When the Ru_Al-O_i pair in Al (Fm-3m) (supercell with 108 lattice sites) is calculated with PBEsol on rescaled r2SCAN geometries (remark: not checked against measurements; takes r2SCAN's k-mesh correction, which is too large for this functional; may not be converged with the k-mesh), the maximum binding energy among the configurations examined (attraction positive) is 0.074 eV.
When one Mg atom on suspended single-layer 1H-MoSe2 with two adjacent Se2 double vacancies, each an empty column is calculated with RPBE on r2SCAN+rVV10 geometries (remark: the same calculation in r2SCAN+rVV10 missed its lab check), the binding strength at the deepest site, measured from the isolated atom (positive if bound) is 1.66 eV, the ETS (through-sheet penetration, free atom = 0) is -0.73 eV, the energy at the most stable site relative to an adatom on the pristine sheet is -1.64 eV and the transition-state energy for passing through the sheet, relative to an adatom on the pristine sheet is -0.72 eV.